DFT results

CaTb2Se4 (Pnma) by r²SCAN+rVV10 → crystallographic density Dx 5.99 g/cm^3, signed distance to the hull of all other phases (positive above) 12 meV atom⁻¹
copper indium oxide (Cu₃In₃O₈) (P2₁/c, monoclinic) by DFT-r2SCAN → bulk modulus B0 147 GPa